{"compound": "hydroxylated (-111) surface of monoclinic HfO₂ with 2.3 terminal and 2.3 bridging OH groups per nm²", "system": "Cl atom (bonded to Mo, and to Hf of the surface; Cl-Mo 2.77 Å, Cl-surface Hf 2.56 Å) of intact adsorbed MoOCl4, areal coverage of 0.76 per square nanometer", "method": "HSE06 ΔSCF on r2SCAN+rVV10 geometries", "remark": "its lab check passed, but had no case like this; partly dissociated, with a bond stretched by over 18%; a bond of the surface opens", "Cl 2p3/2 core-electron binding energy (CEBE) from the adsorbate-free substrate's vacuum level on a scale anchored to one measured line [eV]": 203.44}
{"compound": "otherwise hydrogen-terminated Ge(001) 2x1 surface", "system": "reaction SiH3CH3(g) → SiH3* + CH3* (dissociative adsorption) at the two atoms of one dimer (bare Ge and bare Ge), A = 2.56 nm² per surface cell", "method": "HSE06-D3(BJ)//r2SCAN+rVV10 with a ωB97M-V cluster correction", "remark": "r2SCAN+rVV10 missed its lab check on barriers", "E_a (relative to the adsorbed state) [eV]": 1.67, "TS energy vs. separated reactants [eV]": 1.10, "activation energy of the reverse reaction [eV]": 2.76, "energetic span δE, max(E_j − E_i) with state j after state i [eV]": 1.67}
{"compound": "amorphous InGaZnO4", "system": "O atom (bonded to 2 Ga and 1 Zn; to 2 Ga and 2 Zn without the defect; 3.36 Å from the defect) at interstitial H (charge +1; as a hydroxyl; nearest metals Ga at 2.4 Å, Ga at 2.7 Å, Zn at 2.7 Å, Ga at 2.8 Å and Ga at 3.2 Å)", "method": "HSE06 on r2SCAN geometries", "remark": "such values missed their lab check; a learned potential made the glass; includes a lasting rearrangement of the glass", "¹⁷O QCC (C_Q) [MHz]": -2.69}
{"compound": "isolated neutral He–He diatomic system", "system": "most stable electronic state found, E = 0 for the dissociated atoms", "method": "scalar-relativistic MP2", "remark": "the same calculation in r2SCAN missed its lab check on noble gases' repulsion below 80 eV", "interatomic potential at 0.25 Å [eV]": 88.25, "interatomic potential at 0.3 Å [eV]": 65.42, "interatomic potential at 0.35 Å [eV]": 51.21, "interatomic potential at 0.45 Å [eV]": 33.60, "interatomic potential at 0.5 Å [eV]": 27.67, "interatomic potential at 0.6 Å [eV]": 18.97}
{"compound": "gas-phase reaction BiMe2(SiH3) → BiMe2 + SiH3", "method": "a collision-limit estimate on CCSD(T)//PBE0-D3(BJ)", "remark": "not checked against measurements", "maximum possible log10 k∞ at 200 °C, k∞ in s⁻¹": -6.2, "maximum possible log10 k∞ at 300 °C, k∞ in s⁻¹": -2.0, "maximum possible log10 k∞ at 400 °C, k∞ in s⁻¹": 0.9}
{"compound": "SiN(C(CH3)(NCH3))(CH3) adsorbed on Sc/Si-terminated ScSi(010) (axes c < a < b)", "method": "rev-vdW-DF2", "remark": "the program warned about an electronic state", "adsorbate net charge from Bader charge analysis [e]": -1.01, "ΔWF on adsorption, 1.16 nm² per adsorbate [eV]": -0.35, "highest adsorbate normal-mode frequency (harmonic approximation) [1/cm]": 3065}
{"compound": "gaseous WHF3", "system": "name: trifluorohydridotungsten", "method": "ωB97M-V without VV10//ωB97X-D3(BJ)", "remark": "not checked against measurements", "orientationally averaged static electronic polarizability [Å³]": 5.91}
{"compound": "GeAsSe", "space_group": "#52", "system": "Oᵢ defect", "method": "r2SCAN+rVV10", "Bader charge on O for defect charge state q = 0 [e]": -1.21, "Bader charge on O for defect charge state q = -2 [e]": -1.25}
{"compound": "amorphous Ta₂O₅ film surface with an areal OH density of 4.7/nm²", "system": "reaction O-H* + HfCp2Me2 → O-Hf(C5H5)2Me* + CH4 (HfCp2Me2 = bis(cyclopentadienyl)dimethylhafnium), A = 1.27 nm² per cell", "method": "r2SCAN+rVV10", "remark": "one patch of a glass that a learned potential made; the slab has a lower form", "d_Hf-O (new bond, product state) [Å]": 2.03}
{"compound": "gaseous MoClI3", "method": "PW6B95-D3(BJ)//ωB97X-D3(BJ)", "remark": "the singlet is spin-contaminated, so the true gap may be twice this", "energy of the singlet state with respect to the triplet state [kJ/mol]": 30.8}
{"compound": "In-Ga-Zn oxide (amorphous, 3:1:2 metal atomic ratio)", "system": "O atom (bonded to 2 In and 1 Zn; 3.47 Å from the defect) at an O vacancy holding one H (charge +1; as H on metal; the missing O was bonded to 1 In and 3 Zn; nearest metals Zn at 2.0 Å, In at 2.1 Å, Zn at 2.4 Å, Zn at 2.5 Å and Zn at 3.4 Å)", "method": "r²SCAN", "remark": "not checked against measurements; a learned potential made the glass; without the cell's charged background, about 0.2 eV higher per unit of positive charge; with the core hole its sign may differ", "ΔE_B(O 1s, initial state) with respect to the pristine-film O average [eV]": 0.14, "initial-state chemical shift of the O 1s XPS binding energy from the same atom's defect-free value [eV]": 0.02}
{"compound": "heterostructure of monolayer PtS₂ on polar monolayer CuInP₂S₆", "system": "cells: √3×√3 on 1×1, rotation: 30°, strained to fit: polar layer, its dipole: toward PtS₂, its contact side: with Cu", "method": "rev-vdW-DF2", "remark": "not checked against measurements", "interlayer binding energy E_b [meV/Å²]": 20.43, "interlayer distance between facing atomic planes [Å]": 2.480, "ΔV (vacuum above minus vacuum below) [V]": 0.480}